DFT results

Within HSE06, wurtzite AlN with Mg on 12.5% of the cation sites and Zr on 12.5% of the cation sites, with the dopants filling whole columns along c (stress-free, Al36Mg6Zr6N48 cell, single domain) (remark: not checked against measurements) is found to have an elastic tensor component C11 of 335 GPa, an elastic tensor component C12 of 145 GPa, an elastic tensor component C13 of 116 GPa, an elastic tensor component C33 of 287 GPa and an elastic tensor component C44 of 109 GPa.
Within r2SCAN+rVV10, wurtzite AlN with Mg on 16.7% of the cation sites and Hf on 16.7% of the cation sites ((0001) film at +3% biaxial strain, one quasi-random Al32Mg8Hf8N48 cell, single domain) (remark: not checked against measurements) is found to have an elastic tensor component C11 of 283 GPa, an elastic tensor component C12 of 119 GPa, an elastic tensor component C13 of 122 GPa, an elastic tensor component C33 of 152 GPa and an elastic tensor component C44 of 120 GPa.
Within LDA, polar orthorhombic (Pca21) HfO2 with Ba on 3.12% of the cation sites and compensating vacancies on 1.56% of the O sites ((001) film at -3% biaxial strain, one quasi-random Hf31BaO63 cell, single domain, axis 1 the long one and 3 along the polarization as counted from fluorite) (remark: not checked against measurements) is found to have an elastic tensor component C11 of 482 GPa, an elastic tensor component C22 of 379 GPa, an elastic tensor component C33 of 420 GPa, an elastic tensor component C23 of 155 GPa, an elastic tensor component C13 of 159 GPa and an elastic tensor component C12 of 221 GPa.
Within r²SCAN, wurtzite AlN co-doped with Zn (8.33% of cation sites) and Ti (8.33% of cation sites) ((0001) film, 0% biaxial strain, one Al40Zn4Ti4N48 SQS, single-domain) (remark: not checked against measurements) is found to have an elastic tensor component C11 of 372 GPa, an elastic tensor component C12 of 142 GPa, an elastic tensor component C13 of 114 GPa, an elastic tensor component C33 of 331 GPa and an elastic tensor component C44 of 110 GPa.